Within HSE06+D3(BJ), trigonal Ti2Mo2S5Te3 (space group #156) ([1-100] axis strained uniaxially by +1.5%) is found to have a theoretical band gap of 0.0 eV.

Within rMS-RPBEl, orthorhombic Nb2IrCo5 (space group #38) is found to have a theoretical band gap of 0.0 eV.

Within HSE06, ZrTe2 (space group Fd-3m) is found to have a theoretical band gap of 0.0 eV.

Within HSE06, monoclinic In2GaAlSb2AsP (space group #8) is found to have a theoretical band gap of 1.0 eV.

Within HSE06, monoclinic GeSeTe (space group #12) is found to have a theoretical band gap of 0.0 eV.

Within HSE06, tetragonal Ti5Rh (space group #123) is found to have a theoretical band gap of 0.0 eV.

Within PBEsol+SOC, rhombohedral NaGaO2 (space group #160) is found to have a theoretical band gap of 3.2 eV.

Within PBEsol+D3(BJ), orthorhombic Ba2CaO3 (space group #71) (fixed Ba2SrO3 cell) is found to have a theoretical band gap of 2.0 eV.

Within EV93, bcc SF6 (space group #229) (under an applied pressure of 2 GPa) is found to have a theoretical band gap of 7.0 eV.

Within HSE06+D3(BJ), monoclinic NbSe2 (space group #12) is found to have a theoretical band gap of 0.0 eV. In experiments on NbSe2 (trigonal prismatic polymorph), the band gap is 0 eV (a metal, no gap).

orthorhombic Ga2AlP3 (space group #20) was studied in r²SCAN+D4+SOC, where its theoretical band gap equals 1.9 eV.

Within r2SCAN, rhombohedral Au3TaSSe3 (space group #160) is found to have a theoretical band gap of 0.6 eV.

tetragonal Al2SiS (space group #122) ([100] axis strained uniaxially by +1%) was studied in WC, where its theoretical band gap equals 1.0 eV.

Within HSE06, trigonal InAlN2 (space group #156) (under an applied pressure of 6 GPa) is found to have a theoretical band gap of 2.2 eV. Measurements on Al0.5In0.5N (alloy, wurtzite, P63mc) find an optical gap of 2.56 eV (film, sputtered on sapphire, degenerate n-type 10^20-10^21 cm-3, Burstein-Moss shifted).

hexagonal WMo2Se2Te4 (space group #187) ((0001) plane strained biaxially by -4.5%, remaining dimensions unchanged) was studied in rev-vdW-DF2, where its theoretical band gap equals 0.3 eV.

trigonal TiMnTe4 (space group #164) (+1.5% [11-20]/[0001] shear strain) was studied in HSE06, where its theoretical band gap equals 0.0 eV.